Calculated properties

non-crystalline Se$_{0.66}$As$_{0.26}$Ge$_{0.08}$ by r2SCAN with HSE06's shift (remark: a learned potential made the glass) -> refractive index n at λ = 1550 nm 2.687
non-crystalline S$_{0.38}$Ge$_{0.23}$Sb$_{0.2}$Te$_{0.19}$ by r2SCAN with HSE06's shift (remark: a learned potential made the glass) -> refractive index n at λ = 1550 nm 3.347